Computed values

crystal  space group  method  remark  ΔE_mix vs. P63/mmc LaZnAs and P63/mmc LaZnP [meV per atom]
ordered LaZnAs0.75P0.25  Imm2, #44  DFT-LDA  doubtful: it includes the strain energy of another functional's geometry  3.371